r²SCAN run on HfZrN(11-20) surface (space group P3m1), film 8.1 angstroms in thickness finished: surface energy = 2.19 J/m^2
r2SCAN+SOC run on YAu2 (space group I4/mmm), (001) surface, 4.5 Å film (remark: doubtful: it includes the strain energy of another functional's geometry) finished: surface energy = 1.23 J/m^2
optB88-vdW run on Mg3RhPt2(10-10) surface (space group P-3m1), film 3.8 angstroms in thickness (remark: doubtful: it includes the strain energy of another functional's geometry) finished: surface energy = 1.74 J/m^2
LDA run on Ti2AlN (space group P63/mmc), (10-10) surface, 10.3 Å film (remark: doubtful: it includes the strain energy of another functional's geometry) finished: surface energy = 2.98 J/m^2
r²SCAN run on Ru3Pt5(1 1 0) surface (space group P4/mmm), film 7.7 angstroms in thickness finished: surface energy = 2.45 J/m^2
r²SCAN run on HfNbTi3C5(1 1 0) surface (space group I4mm), film 8.8 angstroms in thickness finished: surface energy = 1.65 J/m^2
r2SCAN+SOC run on In3SbTe2(1 0 0) surface (space group Immm), film 4.3 angstroms in thickness (remark: doubtful: it includes the strain energy of another functional's geometry) finished: surface energy = 0.31 J/m^2
HSE06 run on W3MoC4(1 0 0) surface (space group Imm2), film 5.8 angstroms in thickness (remark: doubtful: it includes the strain energy of another functional's geometry) finished: surface energy = 4.15 J/m^2
GGA-PBEsol run on LuCuCoP2(1 0 0) surface (space group I-4m2), film 3.8 angstroms in thickness finished: surface energy = 1.44 J/m^2
r2SCAN+SOC run on BaTeS3(0 0 1) surface (space group Pnma), film 5.5 angstroms in thickness (remark: doubtful: it includes the strain energy of another functional's geometry) finished: surface energy = 0.29 J/m^2
LDA run on AgTeI(1 0 0) surface (space group C2/m), film 10.9 angstroms in thickness (remark: doubtful: it includes the strain energy of another functional's geometry) finished: surface energy = 0.20 J/m^2
PET-OMat-S (machine-learned potential) run on Au8Ag(1 1 0) surface (space group I4/mmm), film 12.2 angstroms in thickness finished: surface energy = 0.79 J/m^2
r2SCAN+rVV10 run on BaNiGe (space group Cmce), (001) surface, 7.7 Å film finished: surface energy = 1.23 J/m^2
GGA-PBEsol run on Hf3MoRu2(1 1 0) surface (space group P4/mmm), film 11.4 angstroms in thickness finished: surface energy = 2.55 J/m^2
r2SCAN+D3(BJ)-ATM run on Ti3B3N (space group Cmcm), (001) surface, 7.5 Å film finished: surface energy = 3.68 J/m^2
HSE06 run on Hf6Si2P (space group P-62m), (10-10) surface, 6.2 Å film (remark: doubtful: it includes the strain energy of another functional's geometry) finished: surface energy = 2.40 J/m^2
r²SCAN run on GeSiO4(0 0 1) surface (space group P21/c), film 4.7 angstroms in thickness finished: surface energy = 1.12 J/m^2
PET-OMat-S (machine-learned potential) run on Ti6Ir5(0 1 0) surface (space group Cmmm), film 12.7 angstroms in thickness finished: surface energy = 1.83 J/m^2
SevenNet-0 (machine-learned potential) run on Tb2O3(0001) surface (space group P-3m1), film 5.8 angstroms in thickness finished: surface energy = 0.77 J/m^2
MACE-MPA-0 (machine-learned potential) run on AuSn2Sb(11-20) surface (space group R3m), film 6.2 angstroms in thickness finished: surface energy = 0.35 J/m^2
LDA run on SrTa2O6(0 1 0) surface (space group C2/m), film 7.7 angstroms in thickness (remark: doubtful: it includes the strain energy of another functional's geometry) finished: surface energy = 1.06 J/m^2
r²SCAN run on BaAl2Si2(1 0 1) surface (space group I4/mmm), film 8.0 angstroms in thickness (remark: doubtful: it includes the strain energy of another functional's geometry) finished: surface energy = 0.66 J/m^2
PET-OMat-S (machine-learned potential) run on GaInAs2(1 1 0) surface (space group Pmc21), film 10.7 angstroms in thickness finished: surface energy = 0.41 J/m^2
r2SCAN+rVV10 run on MgLaPt4Al2(11-20) surface (space group R-3m), film 4.3 angstroms in thickness finished: surface energy = 1.58 J/m^2
BEEF-vdW run on Ti5VGa6 (space group Immm), (001) surface, 17.5 Å film (remark: doubtful: it includes the strain energy of another functional's geometry) finished: surface energy = 1.38 J/m^2
r²SCAN run on LaRhAsO(1 0 0) surface (space group P4/nmm), film 8.2 angstroms in thickness finished: surface energy = 1.02 J/m^2
AM05 run on Ta2RuPt (space group C2/m), (001) surface, 4.8 Å film (remark: doubtful: it includes the strain energy of another functional's geometry) finished: surface energy = 2.42 J/m^2
GGA-PBEsol run on Ag4CuIn(1 1 0) surface (space group P4/mmm), film 8.4 angstroms in thickness finished: surface energy = 1.01 J/m^2
PET-OMAD-S (machine-learned potential) run on CsInBr3(0 1 0) surface (space group P-1), film 7.5 angstroms in thickness finished: surface energy = 0.11 J/m^2
PET-MAD-S 1.6 (machine-learned potential) run on imiterite Ag2HgS2(0 1 0) surface, film 11.8 angstroms in thickness finished: surface energy = 0.47 J/m^2
MACE-MPA-0 (machine-learned potential) run on ZrSnS4(1 1 0) surface (space group Imma), film 7.7 angstroms in thickness finished: surface energy = 0.36 J/m^2
r2SCAN+SOC run on Au6Ag2In (space group C2/m), (010) surface, 8.3 Å film (remark: doubtful: it includes the strain energy of another functional's geometry) finished: surface energy = 1.00 J/m^2